DFT results

Q: What does ωB97M-V//ωB97X-D3(BJ) give for the gas-phase dissociation ZrCl(NMe2)2⁺ → ZrCl(NMe2) + NMe2⁺ (remark: not checked against measurements; a ground state's spin is unsure; the ion is taken intact, though it has a lower isomer)?
A: The 0 K dissociation energy is 6.92 eV.

Q: What does ωB97M-V//ωB97X-D3(BJ) give for the gas-phase dissociation SnMe3(NHtBu)⁻ → SnMe2(NHtBu) + CH3⁻ (remark: not checked against measurements; the ion is at best metastable)?
A: The 0 K dissociation energy is 2.25 eV.

Q: What does ωB97M-V//ωB97X-D3(BJ) give for loss of F⁻ from gaseous PtOF⁻ to give PtO (remark: not checked against measurements)?
A: The 0 K dissociation energy is 4.18 eV.

Q: What does ωB97M-V//ωB97X-D3(BJ) give for the reaction LaCl$_3$(OH$_2$)⁺(g) → LaCl$_3$(g) + H$_2$O⁺(g) (remark: not checked against measurements)?
A: The 0 K dissociation energy is 3.71 eV.

Q: What does ωB97M-V//ωB97X-D3(BJ) give for the WS + O⁺ dissociation channel of isolated WOS⁺ (remark: not checked against measurements; a ground state's spin is unsure)?
A: The 0 K dissociation energy is 12.24 eV.

Q: What does ωB97M-V//ωB97X-D3(BJ) give for loss of Br⁻ from gaseous MoOBr⁻ to give MoO (remark: not checked against measurements; a ground state's spin is unsure)?
A: The 0 K dissociation energy is 2.36 eV.

Task: estimate the ωB97M-V//ωB97X-D3(BJ) result for the gas-phase dissociation POCl2⁺ → PCl2 + O⁺ (remark: not checked against measurements).
Answer: 0 K dissociation energy 9.74 eV

Task: estimate the ωB97M-V//ωB97X-D3(BJ) result for the gas-phase dissociation InCl(OtBu)⁻ → In(OtBu) + Cl⁻ (remark: not checked against measurements).
Answer: 0 K dissociation energy 1.47 eV

Task: estimate the ωB97M-V//ωB97X-D3(BJ) result for the gas-phase dissociation Ru(CO)4(thf)⁺ → Ru(CO)3(thf) + CO⁺ (thf: tetrahydrofuran) (remark: not checked against measurements).
Answer: 0 K dissociation energy 8.79 eV

Q: What does ωB97M-V//ωB97X-D3(BJ) give for the gas-phase dissociation CF3OCF=CF2⁻ → CF2OCFCF2⁻ + F (parent molecule: perfluoro(methyl vinyl ether)) (remark: not checked against measurements)?
A: The 0 K dissociation energy is 3.55 eV.

Q: What does ωB97M-V//ωB97X-D3(BJ) give for loss of Cl⁻ from gaseous WOCl$_4$(OH$_2$)⁻ to give WOCl$_3$(OH$_2$) (remark: not checked against measurements)?
A: The 0 K dissociation energy is 2.52 eV.

Task: estimate the ωB97M-V//ωB97X-D3(BJ) result for the gas-phase dissociation CoF(CO)2⁺ → Co(CO)2⁺ + F (remark: not checked against measurements).
Answer: 0 K dissociation energy 3.06 eV